| crystal | system | theory | remark | IR intensity per cell from the dynamic dipole normal to the surface [km/mol] |
|---|---|---|---|---|
| amorphous SiO2 with 4.1 OH per nm² | band of the bend of OH bonded to Si (mixed with the motion of the slab's own bonds; the higher in wavenumber of 2 such; one mode per cell) at the reacting site before the step O-H* + SiCl4 → O-SiCl3* + HCl, 1.5 nm² cell | rev-vdW-DF2 | not checked against measurements; one small patch, and a learned potential made the glass; less sure, as it couples to atoms that were held | 87 |